Simulation summary

## m-ZrO$_{2}$, Ru replacing Zr, net spin 2 μB at charge 0 and 1 μB at charge -1
HISS results
remark: this method missed its lab check
E(0/1-) - E$_{VBM}$: 3.14 eV
E$_{CBM}$ - E(0/1-): 2.99 eV

## InGaZnO$_{4}$ (R3m) containing 3.1×10²¹ cm⁻³ of Hf_Ga defects (25% of Ga sites), crystal with Ga and Zn in separate layers, periodic array of neutral dopants, at the undoped r2SCAN lattice, no spin-orbit coupling
LAK on r2SCAN geometries results
remark: the same calculation in HSE06 missed its lab check
computed E$_{g}$(charged) − E$_{g}$(neutral) for the undoped host with as many extra electrons in jellium: 0.034 eV
increase in the absorption threshold energy on adding the same number of electrons to the undoped host in jellium: 2.003 eV
optical effective mass m*$_{opt}$ of the dopant-free host with as many extra electrons and a uniform neutralizing background: 0.644 m_e
unscreened plasma energy E$_{p}$ of the undoped host with an equal conduction-electron density on a uniform positive background: 2.56 eV